With ωB97X-D3(BJ), we obtain for gaseous AuF⁻ (doublet, anion of: gold monofluoride) a R_Au–F of 2.110 Å.
With ωB97X-D3(BJ), we obtain for gaseous AuF2⁻ (singlet, anion of: gold difluoride) a r(Au-F) (center to ligand) of 1.990 Å and a F-Au-F bond angle of 180 °.